Task: estimate the r2SCAN result for SrBi4Si3O13 [P63].
Answer: K0 77 GPa

Task: estimate the r2SCAN result for monoclinic Cu₂SiTe₃(133̄) surface [Cc] (remark: may be polar).
Answer: surface formation energy 0.36 J/m2

Q: What does a model fitted to full electron-phonon transport (PBEsol, on bands fitted to HSE06's, with spin-orbit coupling) give for hexagonal ZnBe₃Se₄ [P6₃mc] (carriers: holes)?
A: The p-type PF_max (averaged over directions, model fitted to full electron-phonon matrix elements) is 8.2 μW/(cm K²).

Q: What does r2SCAN+rVV10 give for rhombohedral sodium tin trichloride(101̄4) surface [R3c]?
A: The surface formation energy is 0.23 J/m2.

Q: What does r2SCAN give for BaLaScZrO6 [Pc] (remark: without LO-TO splitting)?
A: The highest optical phonon frequency at Γ is 727 1/cm.

Q: What does r2SCAN give for ScGaRh2O6 [R3]?
A: The calculated minimum vertical gap between the valence and conduction bands is 1.86 eV.

Q: What does G₀W₀@r2SCAN give for orthorhombic Ba₃PdO₄ [Pmmm] (start: r²SCAN)?
A: The minimum direct band gap Eg (G0W0 on r2SCAN) is 2.27 eV and the difference between the direct and fundamental band gaps (G0W0 from r2SCAN) is 0.45 eV.

Task: estimate the r2SCAN result for Mn2NSe [I-42d].
Answer: modulus of elasticity in shear 22 GPa and Young's modulus 62 GPa

Task: estimate the PBEsol result for trigonal Sn₂GeTe₃ [P3m1] (temperature: 300).
Answer: c-axis lattice thermal conductivity at 300 K (BTE, PBEsol) 1.74 W/(m K)

Task: estimate the r2SCAN+rVV10 result for NaBr2Cl [Pnma].
Answer: net magnetization 0.00 Bohr magnetons per atom

Task: estimate the r2SCAN result for rhombohedral Sn₅Te₆ [R3̄m].
Answer: root-mean-square Fermi speed ⟨v_F²⟩^(1/2) 4.43 10⁵ m/s, a-axis plasma energy ħω_p 2.68 eV, ωp,b 2.68 eV and Drude plasma frequency for E ∥ c 2.10 eV

Task: estimate the r2SCAN+rVV10 result for Nb5Ni4P4 [I4/m].
Answer: crystallographic density Dx 7.95 g/cc, energy relative to the most stable decomposition products -49 meV/atom, cohesive energy per atom 6.15 eV per atom and total density of states (TDOS) at EF 0.41 per eV per atom

Task: estimate the r2SCAN+rVV10 result for tetragonal TiBi₄ [P4/mcc].
Answer: E_f -0.05 eV per atom

Task: estimate the PBEsol result for tetragonal SrCu₉Au₄ [I4/mcm].
Answer: phonon-limited resistivity along the most conductive direction at 300 K 7.34 μΩ·cm, ratio of the largest to the smallest principal resistivity 1.47, phonon-limited electrical resistivity at 77 K from the Ziman formula 1.51 μΩ·cm, temperature coefficient of resistivity (TCR) due to electron-phonon scattering at 300 K 0.353 % per K, Drude relaxation time at 300 K 25.8 fs and Drude plasma frequency ωp from PBEsol 4.80 eV

Task: estimate the r2SCAN+rVV10 result for tetragonal CsBa₂Bi₄O₁₂ [P4/mmm].
Answer: average volume per atom 16.1 Å^3/atom

Q: What does HSE06+D3 give for rhombohedral GeSbSe₃ [R3̄]?
A: The net magnetization is 0.00 Bohr magnetons per atom.